Computed values

At the r2SCAN meta-GGA level, a Zn atom (neighbours O at 1.93, 2.00 and 2.04 Å; H at 1.69 Å; nearest metal Zn at 2.83 Å; 1.64 Å from the defect) at an O vacancy holding one H (charge +1; as H on metal; the missing O was bonded to 1 In, 1 Ga and 2 Zn; nearest metals Zn at 1.6 Å, In at 2.2 Å, Zn at 2.6 Å, Ga at 3.1 Å and In at 3.4 Å) in non-crystalline InGaZnO$_4$ formed by cooling at 270 kelvin per picosecond (remark: not checked against measurements; a learned potential made the glass; includes a lasting rearrangement of the glass; without the cell's charged background, about 0.2 eV higher per unit of positive charge; with the core hole its sign may differ) shows an initial-state Zn 1s binding-energy shift (relative to its element's mean in the defect-free film) of 0.40 eV and an initial-state Zn 1s binding-energy shift (relative to the same atom without the defect) of 0.36 eV.